Simulation summary

formula & space group & method & result \\
\hline
CsCuAm2Se4 & Cmcm & r2SCAN+rVV10 & occupied Am 5f band center relative to the Fermi level -0.66 eV; selenium 4p occupation number per atom 4.6; occupied Se 4p band center relative to the Fermi level -2.64 eV \\
Cs3Tl2MgBr9 & P-3m1 & r2SCAN+rVV10 & occupied Br 4p band center relative to the Fermi level -2.59 eV \\
Yb2FeS4 & Fd-3m & DFT (r2SCAN) & occupied S 3p band center relative to the Fermi level -2.88 eV \\
BaIn2As & P4mm & r2SCAN+rVV10 & occupied As 4s band center relative to the Fermi level -10.60 eV; arsenic 4p occupation number per atom 4.1; occupied As 4p band center relative to the Fermi level -2.64 eV \\
ordered SnSe0.8S0.2 & I4/mmm & r2SCAN+rVV10 & occupied S 3p band center relative to the Fermi level -3.82 eV \\
KCuPuSeS2 & P21/m & r2SCAN+rVV10 & occupied Pu 5f band center relative to the Fermi level -1.63 eV; selenium 4p occupation number per atom 4.7; occupied Se 4p band center relative to the Fermi level -2.85 eV; sulfur 3p occupation number per atom 4.6; occupied S 3p band center relative to the Fermi level -2.93 eV \\
Y5TeS4 & C2/m & DFT (r2SCAN) & occupied S 3p band center relative to the Fermi level -5.57 eV \\
La6IrP2S3 & C2/m & r2SCAN+rVV10 & occupied P 3p band center relative to the Fermi level -2.49 eV; sulfur 3p occupation number per atom 4.6; occupied S 3p band center relative to the Fermi level -4.27 eV \\
Ag3Sn2GeTe6 & C2/m & r2SCAN+rVV10 & occupied Ge 4s band center relative to the Fermi level -7.52 eV; germanium 4p occupation number per atom 2.2; tellurium 5s occupation number per atom 1.8; occupied Te 5s band center relative to the Fermi level -11.28 eV; tellurium 5p occupation number per atom 4.4; occupied Te 5p band center relative to the Fermi level -2.84 eV \\
Ni3In2Se2 shandite & - & DFT (r2SCAN) & occupied Se 4p band center relative to the Fermi level -4.48 eV \\
Y6GeAs5 & C2/m & DFT (r2SCAN) & occupied As 4s band center relative to the Fermi level -10.04 eV; arsenic 4p occupation number per atom 3.9; occupied As 4p band center relative to the Fermi level -1.95 eV \\
LaPd3S4 & Pm-3n & DFT (r2SCAN) & occupied S 3p band center relative to the Fermi level -4.11 eV \\